First-principles data

Formula & System & Method & Remark & ⁶⁹Ga quadrupolar coupling constant C_Q [MHz] & Local spin population from Voronoi analysis [electrons] \\
\hline
gallium(III) nitride & lead-for-gallium substitution, charge 0, spin 1/2, about C3v symmetry, nucleus: Ga with 4 N at 1.93 to 1.96 Å, 5.26 Å from the atom with the most spin, mean of 3 alike & r²SCAN on HSE06 geometries & - & 5.66 & 0.002 \\
beta-gallia & carbon-iron pair (C(O)–Fe(Ga)), charge +1, spin 2, on the Ga site with 6 O at a mean 2.00 Å and the O site with 3 Ga at a mean 1.87 Å, about Cs symmetry, nucleus: Ga with 3 O at 1.83 to 1.90 Å and 1 C at 1.99 Å, 3.32 Å from the atom with the most spin, mean of 2 alike & r²SCAN on HSE06 geometries & may be spin-contaminated & -28.7 & 0.001 \\